Simulation summary

Sr$_{3}$ZnTa$_{2}$O$_{9}$ (space group P-3m1, no. 164) by r2SCAN meta-GGA → volume per atom 13 Å3/atom
Bi$_{3}$AsS$_{6}$ (space group Cmc2$_{1}$, no. 36), (130) slab, top layer 2 S, then Bi, from the bulk band edges by HSE06 hybrid DFT → valence band maximum below the vacuum level 5.7 eV
Zn$_{4}$Se$_{3}$S (space group P-43m, no. 215), vacancy on the sulfur sublattice by r2SCAN with HSE06 band edges (remark: further charges may be stable) → E$_{ZPL}$ (electron capture, initial charge +1) 1.57 eV, Franck–Condon relaxation energy on electron trapping by the +1 charge state 1.25 eV, average phonon energy for electron capture in charge state +1 12 meV, Huang–Rhys factor S (lower bound, electron capture, q = +1) 107.4, configuration-coordinate crossing-point barrier for electron capture by the +1 charge state 0.02 eV
LiScI$_{4}$ (space group C2/m, no. 12) by r2SCAN+rVV10 → E$_{exf}$ 12.2 meV/Å², E$_{exfol}$/atom 61 meV atom⁻¹, exfoliation energy from a more stable stacking 12.8 meV/Å²
diamond cubic Si (space group Fd-3m, no. 227), pair made of a silicon interstitial and zinc at a substitutional site by HSE06 hybrid DFT (remark: Zn_Si–Si_i(+1) has rearranged away from the named sites) → magnetic moment (q = +1) 1 Bohr magnetons
Tl$_{3}$Cu$_{3}$Ta$_{2}$S$_{8}$ (space group C2, no. 5), tantalum-on-copper antisite, site 4c at 0.13 0.25 0.68 by r2SCAN+rVV10 with HSE06 band edges → (0/-) charge transition level above the VBM 2.36 eV, (0/-) charge transition level below the CBM 0.26 eV
Sc$_{5}$GeSe$_{5}$ (space group C2/m, no. 12), (010) slab, top layer Sc$_{5}$GeSe$_{5}$, then Sc$_{5}$GeSe$_{5}$ by r2SCAN meta-GGA → average surface stress (f$_{xx}$ + f$_{yy}$)/2 (positive in tension) 1.3 N/m
RhIn0.5Ga0.5 (space group Pm-3m), random alloy by r2SCAN meta-GGA (remark: The cell didn't keep the structure that is given, since it was strained by 4%, so its values are those of a distorted form) → formation enthalpy -0.6 eV/atom